{"formula": "C8H4O4Sn", "sg": "C2", "xc": "r2SCAN+rVV10", "formation energy [eV atom⁻¹]": -0.49}
{"formula": "GdSn2", "sg": "No. 63", "xc": "r2SCAN", "formation energy [eV atom⁻¹]": -0.61}
{"formula": "YScNi10", "sg": "Pmmm", "xc": "r2SCAN", "formation energy [eV atom⁻¹]": -0.28}
{"formula": "YNi4Ge2", "sg": "No. 136", "xc": "r2SCAN", "formation energy [eV atom⁻¹]": -0.51}
{"formula": "BaAgNbS4", "sg": "No. 11", "xc": "r2SCAN+rVV10", "formation energy [eV atom⁻¹]": -1.25}
{"formula": "Pd4Cu3Ag", "sg": "No. 123", "xc": "r2SCAN", "formation energy [eV atom⁻¹]": -0.07}
{"formula": "PbHfV2O8", "sg": "P-3m1", "xc": "r2SCAN", "formation energy [eV atom⁻¹]": -2.67}
{"formula": "LaAu4GaAl8", "sg": "No. 139", "xc": "r2SCAN", "formation energy [eV atom⁻¹]": -0.59}